{"compound": "polar o-phase (Pca21) ZrO2 (100) film with 6 layers of metal ions and vacuum on both sides", "system": "polar c direction, nothing adsorbed, each 51 Å² 1×2 cell with 1 O vacancy and 1 Sr in place of Zr, Sr in the second cation plane from the top", "method": "LDA on r²SCAN+rVV10 geometries", "remark": "not checked against measurements; includes a move of the O vacancy to the surface", "solution energy relative to rock-salt SrO and monoclinic ZrO2 [eV per Sr]": 0.176, "change in vacuum-level offset upon doping (face nearer the dopants minus far face) [eV]": -0.20}
{"compound": "slab model of the tetragonal Hf0.5Zr0.5O2 (101) surface (P42/nmc, free-standing, 6 cation layers)", "system": "indexed on a 3.6 × 3.6 × 5.2 Å cell, Hf and Zr in alternate planes, bare, doped with 1 Sr for Hf and 1 O vacancy per 45 Å² cell, dopants in the second cation layer", "method": "r²SCAN on r²SCAN+rVV10 geometries", "remark": "not checked against measurements; the doped film is only metastable", "solution energy relative to rock-salt SrO and monoclinic HfO2 [eV per Sr]": -0.903, "change in vacuum-level offset upon doping (face nearer the dopants minus far face) [eV]": -0.94}